Computed values

formula & case & theory & remark & result \\
\hline
amorphous HfO2 with 6.7 OH per nm² & reaction O-[C3H9Si]* + LaCp3 → O-La(C5H5)2* + [C3H9Si]C5H5 (LaCp3 = tris(cyclopentadienyl)lanthanum) at a full inhibitor layer of (dimethylamino)trimethylsilane (bound by SiMe3(NMe2) + H* → SiC3H9* + C2H7N; 2.5 per nm²), 1.19 nm² cell & optB88-vdW//r2SCAN+rVV10 & not checked against measurements; one patch of a glass that a learned potential made & transition-state energy (relative to the separated reactants) 1.66 eV; activation barrier (from the adsorbed state) 3.03 eV; reaction energy (from the separated reactants to the adsorbed products) 0.09 eV; reaction energy (from the separated reactants to the separated products) 0.30 eV \\
clean Ru(0001) surface & reaction [C5H7O2]* + HfCp2Me2 → Me* + [C5H7O2]Hf(C5H5)2Me* (HfCp2Me2 = bis(cyclopentadienyl)dimethylhafnium) at a full inhibitor layer of acetylacetone (enol) (bound by Hacac → C5H7O2* + ½ H2; 2.5 per nm²), less one molecule per cell,, cell footprint 1.57 nm² & rev-vdW-DF2//r2SCAN+rVV10 & not checked against measurements; from a constrained structure, not a true saddle & transition-state energy (relative to the separated reactants) -0.17 eV; activation barrier (from the adsorbed state) 0.75 eV \\
clean W(110) surface & reaction [C4H9S]* + Si(OH)(OtBu)3 → OH* + [C4H9S]Si(OtBu)3 (Si(OH)(OtBu)3 = tris(tert-butoxy)(hydroxy)silane) at a full inhibitor layer of butanethiol (bound by BuSH → C4H9S* + ½ H2; 6.1 per nm²), cell footprint 1.48 nm² & rev-vdW-DF2//r2SCAN+rVV10 & not checked against measurements; a surface atom is drawn up, over an unknown barrier; an inhibitor lifts off the surface, over an unknown barrier; from a constrained structure, not a true saddle & transition-state energy (relative to the separated reactants) 11.61 eV; activation barrier (from the adsorbed state) 12.16 eV \\
clean (100) surface of TiN & reaction Ru(tmm)(CO)3 → Ru(tmm)(CO)2* + CO* (Ru(tmm)(CO)3 = tricarbonyl(trimethylenemethane)ruthenium) at a full inhibitor layer of pinacolborane (bound by HBpin → HBpin*; 2.2 per nm²), less one molecule per cell,, cell footprint 1.78 nm² & r2SCAN+rVV10 & not checked against measurements; an unconfirmed saddle; its electronic state is in doubt; the inhibitors move aside, over an unknown barrier & transition-state energy (relative to the separated reactants) -0.68 eV; activation barrier (from the adsorbed state) 0.51 eV; shift of the transition-state energy by the inhibitor (inhibited less uninhibited surface, each at its best site) 0.09 eV \\